At the r²SCAN+rVV10 level, the reaction NH2N(CH3)2(g) → NH2* + N(CH3)2* (dissociative adsorption; NH2 goes to the As atom and N(CH3)2 to the Ga atom) at two bonded surface atoms (bare Ga and bare As) on clean GaAs(110) (1.35 nm² cell) shows a length of the new N-As bond in the product of 2.02 Å and a length of the new N-Ga bond in the product of 1.93 Å.